## solid B3N9Cl6 (SMILES N#[N+]N1[B-](Cl)(Cl)N([N+]#N)[B-](Cl)(Cl)N([N+]#N)[B-]1(Cl)Cl), P21/c phase, molecular solid, 4 formula units in each primitive cell
PBE0-D4//rev-vdW-DF2 results
remark: the same calculation in rev-vdW-DF2 missed its lab check on differences between like compounds; melting and decomposition are ignored; a very soft mode may overstate the entropy and pressure
common logarithm of the equilibrium vapor pressure in Pa at 0 °C: 0.3
common logarithm of the equilibrium vapor pressure in Pa at 25 °C: 1.7
common logarithm of the equilibrium vapor pressure in Pa at 50 °C: 3.0
common logarithm of the equilibrium vapor pressure in Pa at 100 °C: 4.9
solid–vapour equilibrium temperature at 1 Torr: 306 K

## solid C4H14B2Cl6N2Si2 (SMILES C[Si](C)(Cl)[NH+]1[B-](Cl)(Cl)[NH+]([Si](C)(C)Cl)[B-]1(Cl)Cl), Pbca molecular crystal, 4 f.u. per primitive cell
r2SCAN+rVV10//rev-vdW-DF2 results
remark: the same calculation in rev-vdW-DF2 missed its lab check on differences between like compounds; melting and decomposition are ignored
common logarithm of the equilibrium vapor pressure in Pa at 25 °C: -3.3
common logarithm of the equilibrium vapor pressure in Pa at 100 °C: 0.7
common logarithm of the equilibrium vapor pressure in Pa at 150 °C: 2.6
common logarithm of the equilibrium vapor pressure in Pa at 200 °C: 4.1
solid–vapour equilibrium temperature at 1 Torr: 408 K

## solid Ni(tmeda)(acac)2, molecular crystal, space group Pc, 2 formula units per primitive cell
r2SCAN-D4//rev-vdW-DF2 results
remark: the same calculation in rev-vdW-DF2 missed its lab check on differences between like compounds; melting and decomposition are ignored; this method overstates metal-organics' vapor pressures, on average over tenfold
common logarithm of the equilibrium vapor pressure in Pa at 25 °C: -0.3
common logarithm of the equilibrium vapor pressure in Pa at 50 °C: 1.2
common logarithm of the equilibrium vapor pressure in Pa at 100 °C: 3.5
common logarithm of the equilibrium vapor pressure in Pa at 150 °C: 5.2
solid–vapour equilibrium temperature at 1 Torr: 342 K

## bulk solid Fe(C7H4F6P)2, C2/c phase, molecular solid, 2 formula units in each primitive cell
r2SCAN+rVV10//rev-vdW-DF2 results
remark: the same calculation in rev-vdW-DF2 missed its lab check on differences between like compounds; melting and decomposition are ignored
common logarithm of the equilibrium vapor pressure in Pa at 25 °C: -4.7
common logarithm of the equilibrium vapor pressure in Pa at 50 °C: -3.0
common logarithm of the equilibrium vapor pressure in Pa at 100 °C: -0.3
common logarithm of the equilibrium vapor pressure in Pa at 150 °C: 1.8
solid–vapour equilibrium temperature at 1 Torr: 433 K

## solid Pd(C8H8F6NO2)2 (C8H8F6NO2 has SMILES COCCN=C(C=C([O-])C(F)(F)F)C(F)(F)F), molecular crystal, SG P-1, 2 f.u./primitive cell, disordered structure treated as ordered
r2SCAN-D4//rev-vdW-DF2 results
remark: the same calculation in rev-vdW-DF2 missed its lab check on differences between like compounds; melting and decomposition are ignored; this method overstates metal-organics' vapor pressures, on average over tenfold
common logarithm of the equilibrium vapor pressure in Pa at 25 °C: -3.7
common logarithm of the equilibrium vapor pressure in Pa at 100 °C: 0.8
common logarithm of the equilibrium vapor pressure in Pa at 150 °C: 2.9
common logarithm of the equilibrium vapor pressure in Pa at 200 °C: 4.6
solid–vapour equilibrium temperature at 1 Torr: 402 K

## solid Sr(C14H23)2(thf) (C14H23 has SMILES CC(C)c1cc(C(C)C)c(C(C)C)[cH-]1), C2/c phase, molecular solid, 2 formula units in each primitive cell
PBE0-D4//rev-vdW-DF2 results
remark: the same calculation in rev-vdW-DF2 missed its lab check on differences between like compounds; melting and decomposition are ignored; this method overstates metal-organics' vapor pressures, on average over tenfold
common logarithm of the equilibrium vapor pressure in Pa at 25 °C: -5.7
common logarithm of the equilibrium vapor pressure in Pa at 200 °C: 3.7
common logarithm of the equilibrium vapor pressure in Pa at 250 °C: 5.2
common logarithm of the equilibrium vapor pressure in Pa at 300 °C: 6.5
solid–vapour equilibrium temperature at 1 Torr: 430 K

## solid Sn3(Me)6S3, P21/c phase, molecular solid, 8 formula units in each primitive cell
r2SCAN-D4//rev-vdW-DF2 results
remark: the same calculation in rev-vdW-DF2 missed its lab check on differences between like compounds; melting and decomposition are ignored; this method overstates metal-organics' vapor pressures, on average over tenfold
common logarithm of the equilibrium vapor pressure in Pa at 25 °C: -0.9
common logarithm of the equilibrium vapor pressure in Pa at 75 °C: 1.7
common logarithm of the equilibrium vapor pressure in Pa at 125 °C: 3.6
common logarithm of the equilibrium vapor pressure in Pa at 175 °C: 5.0
solid–vapour equilibrium temperature at 1 Torr: 359 K

## bulk solid Dy(C5H5)2Cl, chain structure, space group P212121, 4 formula units per primitive cell
PBE0-D4//rev-vdW-DF2 results
remark: the same calculation in rev-vdW-DF2 missed its lab check on differences between like compounds; melting and decomposition are ignored; this method overstates metal-organics' vapor pressures, on average over tenfold; a very soft mode may overstate the entropy and pressure
common logarithm of the equilibrium vapor pressure in Pa at 25 °C: -4.8
common logarithm of the equilibrium vapor pressure in Pa at 175 °C: 2.7
common logarithm of the equilibrium vapor pressure in Pa at 225 °C: 4.1
common logarithm of the equilibrium vapor pressure in Pa at 275 °C: 5.3
solid–vapour equilibrium temperature at 1 Torr: 432 K

## solid Ga2(C7H13N2)2(Me)4 (C7H13N2 has SMILES CC(C)[N-]C1=NCCC1), molecular solid in P21/c, primitive cell of 2 formula units, assumed to pack like the corresponding aluminum compound
rev-vdW-DF2 results
remark: this method missed its lab check on differences between like compounds; melting and decomposition are ignored; this method overstates metal-organics' vapor pressures, on average over tenfold; this functional's sublimation energies depend on the pseudopotentials
common logarithm of the equilibrium vapor pressure in Pa at 25 °C: -0.8

## solid Zr(C13H14)(OMe)(Me) (C13H14 has SMILES CC(C)(c1ccc[cH-]1)c1ccc[cH-]1), molecular crystal, space group P21/c, 4 formula units per primitive cell
rev-vdW-DF2 results
remark: this method missed its lab check on differences between like compounds; melting and decomposition are ignored; this method overstates metal-organics' vapor pressures, on average over tenfold; this functional's sublimation energies depend on the pseudopotentials
common logarithm of the equilibrium vapor pressure in Pa at 25 °C: -1.7
common logarithm of the equilibrium vapor pressure in Pa at 50 °C: -0.2
common logarithm of the equilibrium vapor pressure in Pa at 100 °C: 2.0
common logarithm of the equilibrium vapor pressure in Pa at 150 °C: 3.8
solid–vapour equilibrium temperature at 1 Torr: 375 K

## solid In(C9H19N)(C3HF6O)3 (C9H19N has SMILES CC1(C)CCCC(C)(C)N1, C3HF6O has SMILES [O-]C(C(F)(F)F)C(F)(F)F), molecular crystal, space group P21/c, 4 formula units per primitive cell
r2SCAN-D4//rev-vdW-DF2 results
remark: the same calculation in rev-vdW-DF2 missed its lab check on differences between like compounds; melting and decomposition are ignored; this method overstates metal-organics' vapor pressures, on average over tenfold; a very soft mode may overstate the entropy and pressure
common logarithm of the equilibrium vapor pressure in Pa at 75 °C: 0.7

## solid C8H18Si2 (SMILES C[Si](C)(C)C#C[Si](C)(C)C), P21/c phase, molecular solid, 2 formula units in each primitive cell
PBE0-D4//rev-vdW-DF2 results
remark: the same calculation in rev-vdW-DF2 missed its lab check on differences between like compounds; melting and decomposition are ignored; a very soft mode may overstate the entropy and pressure
common logarithm of the equilibrium vapor pressure in Pa at -25 °C: 1.0

## solid Fe(tBu-amd)2, molecular crystal, space group Aea2, 2 formula units per primitive cell
rev-vdW-DF2 results
remark: this method missed its lab check on differences between like compounds; melting and decomposition are ignored; this method overstates metal-organics' vapor pressures, on average over tenfold; a very soft mode may overstate the entropy and pressure; this functional's sublimation energies depend on the pseudopotentials
common logarithm of the equilibrium vapor pressure in Pa at 50 °C: -0.2